According to transition-state theory on ωB97M-V//r²SCAN+rVV10, the reaction O-H* + acetone → O-(acetone·H)* on SiOCH model surface of methylated a-SiO2 (2.8 Si-CH3/nm², 1.4 OH/nm²) (supercell area 1.45 nm², p_gas = 10 Pa) (remark: r2SCAN+rVV10 missed its lab check on sticking probabilities; one patch of a glass that a learned potential made; the product can fall back, so it assumes a further step that takes 1 s; the slab may have a lower form) has a lg(r_net / s⁻¹) per site, competing pathways excluded, T = 150 °C of -14.4, a lg(r_net / s⁻¹) per site, competing pathways excluded, T = 250 °C of -11.8, a lg(r_net / s⁻¹) per site, competing pathways excluded, T = 350 °C of -11.5 and a lg(r_net / s⁻¹) per site, competing pathways excluded, T = 450 °C of -11.8.
At the transition-state theory on optB88-vdW//r²SCAN+rVV10 level, the reaction HfCp(OMe)3 → C8H13HfO3* + H* (by C-H scission; HfCp(OMe)3 = (cyclopentadienyl)trimethoxohafnium) at a full inhibitor layer of acetic acid (bound by AcOH → C2H3O2* + ½ H2; 7.6 per nm²), less one molecule per cell, on bare (0001) face of ruthenium (supercell area 1.57 nm², p_gas = 10 Pa) (remark: not checked against measurements; assumes that the H is carried off; with estimated vibrations) shows a lg(r_net / s⁻¹) per site, competing pathways excluded, T = 150 °C of -14.4, a lg(r_net / s⁻¹) per site, competing pathways excluded, T = 250 °C of -12.9 and a lg(r_net / s⁻¹) per site, competing pathways excluded, T = 350 °C of -11.8.
At the transition-state theory on ωB97M-V//r²SCAN+rVV10 level, the reaction OH* + imidazole → N2C3H3* + H2O on amorphous Al2O3 with 7.2 OH per nm² (1.11 nm² cell, gas at 10 Pa) (remark: r2SCAN+rVV10 missed its lab check on sticking probabilities; one patch of a glass that a learned potential made; other bonds change too; the slab has a lower form) shows a lg(r_net / s⁻¹) per site, competing pathways excluded, T = 150 °C of -11.4, a lg(r_net / s⁻¹) per site, competing pathways excluded, T = 250 °C of -6.1, a lg(r_net / s⁻¹) per site, competing pathways excluded, T = 350 °C of -3.6 and a lg(r_net / s⁻¹) per site, competing pathways excluded, T = 450 °C of -2.7.
At the transition-state theory on rev-vdW-DF2//r²SCAN+rVV10 level, the reaction O-H* + Hf(OtBu)4 → O-Hf(OtBu)3* + tBuOH (Hf(OtBu)4 = tetrakis(tert-butoxo)hafnium) on amorphous TiO2 film surface with an areal OH density of 4.1/nm² (supercell area 1.46 nm², p_gas = 10 Pa) (remark: this method missed its lab check on sticking probabilities; an upper limit; crowded by its periodic images; no saddle was found; one patch of a glass that a learned potential made; the path is probably at a poor site) shows a lg(r_net / s⁻¹) per site, competing pathways excluded, T = 150 °C of 4.1, a lg(r_net / s⁻¹) per site, competing pathways excluded, T = 250 °C of 4.0, a lg(r_net / s⁻¹) per site, competing pathways excluded, T = 350 °C of 4.0 and a lg(r_net / s⁻¹) per site, competing pathways excluded, T = 450 °C of 3.9.